Computed values

intermetallic WMo2Cr in #99 by r2SCAN → permittivity at 633 nm (ε1) 5.6, permittivity at 633 nm (ε2) 31
YCuSi in I41md by r2SCAN → permittivity at 633 nm (ε1) -5.3, permittivity at 633 nm (ε2) 7.5
Ni2HfSb in P63/mmc by r2SCAN → permittivity at 633 nm (ε1) 11, permittivity at 633 nm (ε2) 17
Sr2YScS4 (strontium yttrium scandium sulfide) in #10 by r2SCAN → permittivity at 633 nm (ε1) -0.78, permittivity at 633 nm (ε2) 1.9